DFT results

WC gives CsKMnCl₄Br₂ (#119) (remark: doubtful: it includes the strain energy of another functional's geometry) a K₂MnCl₄Br₂–Cs₂MnCl₄Br₂ mixing energy (I4/mmm endmembers as reference) of 5.474 meV atom⁻¹.